First-principles data

Formula; Symmetry; System; Theory; Remark; Result; experiment
NaLiI6O16; P-4; -; DFT-PBE; -; V/N 16.4 A^3/atom; -
Mo2Nb2SSe7; P3m1; -1.6% uniaxial strain along [1-100]; PBE+D3(BJ); -; V/N 19.9 A^3/atom; -
3C-SiC; F-43m; -; GW (G0W0@PBE); -; computed lowest direct bandgap 5.630 eV; smallest direct gap = 5.8 eV (3C, X5v-X1c critical point transition, assigned with band calculation, reflectivity)
Ge2SbAuTe5; P3m1; -; rev-vdW-DF2; -; "cell length a 4.246 Å; lattice constant c 15.89 Å; density 7.378 g/cm^3; average nearest-neighbor distance 2.942 Å; distance from germanium to the closest atom in its first coordination shell 2.946 Å; distance from germanium to the furthest atom in its first coordination sphere 3.011 Å"; -
HfZn2; Fd-3m; on the lattice of HfCo2; DFT-PBEsol; -; "average nearest-neighbor distance 2.531 Å; ⟨d⟩ from the Zn site to its 6 NNs 2.394 Å"; -
ordered Cd0.25Zn0.75S; P3m1; -; r²SCAN+D4; -; V/N 20.7 A^3/atom; -
AlGa3P3Sb; Pmm2; on the lattice of Ga3AlAs3Sb; HSE06+D3(BJ)-ATM; -; computed band gap Eg 1.38 eV; -
Ba2ZrTiO6; Fm-3m; -; DFT-r2SCAN; without LO-TO splitting; top zone-centre optical mode 780 1/cm; -